Computed values

orthorhombic In$_4$NAs$_3$ (Amm2, orthorhombic)
functional: LDA
N(E) within ~0.2 eV of E$_F$: 0.172 states/eV per atom

SbGa4As5 (R3m)
functional: r²SCAN+SOC
N(E) within ~0.2 eV of E$_F$: 0.334 states/eV per atom

Cu3Ge (I4/mmm)
functional: LDA
N(E) within ~0.2 eV of E$_F$: 0.249 states/eV per atom
avg. Fermi velocity v$_F$: 8.770 10⁵ m/s

ZnAu2Al (P4/mmm)
functional: AM05
N(E) within ~0.2 eV of E$_F$: 0.216 states/eV per atom
avg. Fermi velocity v$_F$: 13.23 10⁵ m/s

tetragonal AuPd$_2$In (I4/mmm, tetragonal)
functional: LDA (VWN)
N(E) within ~0.2 eV of E$_F$: 0.272 states/eV per atom

hexagonal Pt$_2$Te (P6$_3$/mmc, hexagonal), uniaxially strained by +4.5% along [1$\bar{1}$00]
functional: WC
N(E) within ~0.2 eV of E$_F$: 0.507 states/eV per atom

Cr2Ni (Fmmm)
functional: HSEsol
N(E) within ~0.2 eV of E$_F$: 0.555 states/eV per atom
avg. Fermi velocity v$_F$: 4.800 10⁵ m/s

LiHfCu4 (F-43m)
functional: r2SCAN
N(E) within ~0.2 eV of E$_F$: 0.533 states/eV per atom

Ta2NbWCu2 (Cmmm)
functional: r²SCAN+SOC
N(E) within ~0.2 eV of E$_F$: 0.581 states/eV per atom

Zr3SSe3Te2 (P3m1)
functional: rVV10
N(E) within ~0.2 eV of E$_F$: 0.257 states/eV per atom
VRH shear modulus G: 19.56 GPa
E$_{VRH}$: 48.89 GPa
elastic modulus C$_{11}$: 87.18 GPa
elastic modulus C$_{12}$: 19.68 GPa
elastic modulus C$_{13}$: 13.54 GPa

tetragonal VIr$_2$Rh (P4/mmm, tetragonal)
functional: BEEF-vdW
N(E) within ~0.2 eV of E$_F$: 0.579 states/eV per atom
avg. Fermi velocity v$_F$: 4.690 10⁵ m/s
VRH shear modulus G: 190.3 GPa
E$_{VRH}$: 467.4 GPa
elastic modulus C$_{11}$: 480.6 GPa
elastic modulus C$_{12}$: 184.1 GPa

tetragonal MnGaSi (I4/mmm, tetragonal), biaxial ε$_∥$ = -1%, (001) plane
functional: SG4
N(E) within ~0.2 eV of E$_F$: 0.694 states/eV per atom
energy relative to the unstrained structure: 2.633 meV/atom
avg. in-plane stress (+ = tension): -3.149 GPa

orthorhombic W$_5$Cu (Cmmm, orthorhombic)
functional: r2SCAN
N(E) within ~0.2 eV of E$_F$: 0.716 states/eV per atom
isotropically averaged Drude plasma energy: 4.309 eV
orientationally averaged ρλ figure of merit: 12.72 10⁻¹⁶ Ω m²

cubic Bi$_3$GaO (Pm$\bar{3}$m, cubic)
functional: TPSS
N(E) within ~0.2 eV of E$_F$: 0.889 states/eV per atom

rhombohedral Sc$_2$ZrN$_2$ (R$\bar{3}$m, rhombohedral)
functional: PBEsol
N(E) within ~0.2 eV of E$_F$: 0.445 states/eV per atom
VRH shear modulus G: 48.12 GPa
E$_{VRH}$: 129.5 GPa
elastic modulus C$_{11}$: 321.9 GPa
elastic modulus C$_{12}$: 77.45 GPa
elastic modulus C$_{13}$: 53.26 GPa

CrMn2Ga (Fm-3m), +1.2% biaxial strain in the (001) plane
functional: r2SCAN
remark: doubtful: the run may have ended in a false, metastable or unconverged electronic or spin state
N(E) within ~0.2 eV of E$_F$: 0.888 states/eV per atom
avg. Fermi velocity v$_F$: 3.739 10⁵ m/s
spin polarisation of the electronic states near the Fermi level: -39.80 %
largest atomic spin magnetic moment: 3.925 μ_B
energy relative to the unstrained structure: 0.126 meV/atom
avg. in-plane stress (+ = tension): 0.004 GPa